p(2×2) buckled-dimer reconstruction of clean Si(100), band of the Mo-O stretch of O bonded to Mo and Si (mixed with the skeletal bend at Si bonded to O and three Si; one mode per cell) at the reacting site after the step MoO2Cl2 → MoO2Cl* + Cl*, simulation cell of 1.2 nm²
functional: DFT-PBEsol
remark: the product may have lower forms
harmonic wavenumber: 609 cm-1

OH-covered monoclinic HfO2(-111) (2.3 terminal OH nm⁻², 2.3 bridging OH nm⁻²), band of the O-H stretch of hydrogen-bonded OH bonded to two Hf (one mode per cell) at the reacting site before the step O-H* + ZnEt2 → O-ZnEt* + C2H6, simulation cell of 1.3 nm²
functional: DFT-PBEsol
remark: such values missed their lab check in r2SCAN+rVV10
harmonic wavenumber: 2688 cm-1

α-quartz SiO2 (P3221), Al on Si's site next to C on Si's site, charge 0, C1 symmetry, local vibrational mode: the 2nd highest of 2
functional: DFT-r2SCAN
remark: its lab check passed, but had no case like this
harmonic wavenumber: 1403 cm-1
harmonic wavenumber (¹³C in place of ¹²C at the defect's C): 1367 cm-1

β-Si3N4(0001) (NH2: 6.0 nm⁻², NH: 6.0 nm⁻²), band of the symmetric N-H stretch of NH2 bonded to Si (2 modes per cell) at the reacting site after the step N-H* + Hf(NMe2)4 → N-Hf(NMe2)3* + HNMe2, simulation cell of 1.5 nm²
functional: r2SCAN+rVV10
remark: such values missed their lab check in r2SCAN+rVV10; the product may have lower forms
harmonic wavenumber (intensity-weighted mean): 3501 cm-1
anharmonic wavenumber (Morse estimate): 3340 cm-1
harmonic wavenumber with D in place of H: 2532 cm-1